DFT results

According to rev-vdW-DF2, CF4(ads) → CF3(ads) + F(ads) on the Rh(100) surface (remark: the program warned about an electronic state) has a stretched C-F bond length in the TS geometry (bond breaking) of 2.27 angstrom, a magnitude of the imaginary vibrational wavenumber at the saddle point, slab kept rigid of 76 cm⁻¹, a q_Bader(ads) at the TS of -0.50 e and a ZPE(TS) − ZPE(reactant state) of -0.10 eV.
According to optB86b-vdW on r²SCAN geometries, vacancy-mediated Bi diffusion in diniobium nitride (Nb2N) (P-31m, #162) (on Nb's site, paired with a vacancy of Nb) (remark: the same calculation in r2SCAN missed its lab check) has an extrinsic diffusion activation energy (fixed vacancy concentration) of 2.49 eV.
According to PBEsol on HSE06 geometries, the F–Fe complex (F_O–Fe_Ga) in beta-gallium(III) oxide (charge 0, spin 2, on the O site with 3 Ga at a mean 1.91 Å and the Ga site with 6 O at a mean 2.00 Å, about C1 symmetry, nucleus: O with 3 Ga at 1.86 to 2.01 Å and 1 Fe at 2.19 Å, 2.19 Å from the atom with the most spin, mean of 2 alike) (remark: the sign means little, as η is near 1) has an electric quadrupole interaction constant eQV_zz/h of O-17 of -2.92 MHz.
According to ωB97M-V//ωB97X-D3(BJ), the gas-phase insertion Ti(CH3)2Cp2 + SiCl2 → Ti(SiCl2CH3)(CH3)Cp2 (remark: this method missed its lab check on activation energies) has an activation enthalpy at 298 K relative to the separated reactants on the singlet surface of -13.9 kJ/mol.
At the LAK on r²SCAN geometries level, an O atom (bonded to 1 In and 2 Ga at 1.82 to 2.15 Å) in a-InGaZnO (In:Ga:Zn = 1:3:2) (defect-free, quenched sample 6) (remark: such values missed their lab check; a learned potential made the glass) shows a ¹⁷O quadrupolar coupling constant C_Q of 3.92 MHz.
According to r2SCAN, cadmium selenide (CdSe) (F-43m, #216) (in shear on (111) along [1-10], other stresses relaxed) has a relative change in shear-plane spacing at 1.4% shear strain of 0.0 %, a relative change in shear-plane spacing at 3.5% shear strain of 0.0 %, a relative change in shear-plane spacing at 7% shear strain of 0.0 %, a relative change in shear-plane spacing at 10.5% shear strain of -0.1 %, a relative change in shear-plane spacing at 14% shear strain of -0.3 % and a relative change in shear-plane spacing at 17.5% shear strain of -0.6 %.
According to harmonic transition-state theory on rev-vdW-DF2, the elementary step W(CH3)6* → W(CH3)5* + CH3* on the Si-terminated tetragonal WSi2(112) slab bearing 4.8 I per nm² (1.24 nm² cell) (remark: this method missed its lab check on clean surfaces' barriers; the barrier may be too high, as the path starts above the reactants' lowest state; the surface itself rearranges; the layer rearranges into a higher form than its reference, and a lower one may exist; the path may rise further; only an estimate, as no saddle converged; may be too fast, as any rise to the separated fragments isn't counted) has a log10 of the forward rate constant in s⁻¹ at 200 °C of 3.6, a log10 of the forward rate constant in s⁻¹ at 300 °C of 5.1, a log10 of the forward rate constant in s⁻¹ at 400 °C of 6.1 and a common logarithm of the reaction probability per surface collision from the gas phase at 300 °C, layer blocking not included of -8.5.
According to r²SCAN with semicore states, an O atom (bonded to 2 In and 1 Ga at 1.91 to 2.12 Å) in amorphous In-Ga oxide (In:Ga = 2:1) (defect-free, quenched sample 5) (remark: such values missed their lab check; a learned potential made the glass) has a ¹⁷O quadrupolar coupling constant C_Q of 3.01 MHz.